1. amorphous SiO2 with 4.1 OH per nm², O atom (in a molecule with no bond to the surface; bonded to C and Si; one of 4 alike) of intact adsorbed Si(OEt)4, coverage 0.69 per nm²: PBEsol ΔSCF on r²SCAN+rVV10 geometries (remark: not checked against measurements; one small patch, and a learned potential made the glass; the surface is metastable, as it has a lower form) O 1s CLS (ref. O bonded to C and Si in Si(OEt)4 gas) 0.32 eV
2. hafnium–iridium neutral-atom pair in isolation, lowest electronic state found, head-on collision, by centre-of-mass energy: scalar-relativistic LDA (remark: not checked against measurements) distance of closest approach r<sub>0</sub> at E = 300 eV 0.978 Å, distance of closest approach r<sub>0</sub> at E = 1000 eV 0.758 Å, distance of closest approach r<sub>0</sub> at E = 3000 eV 0.578 Å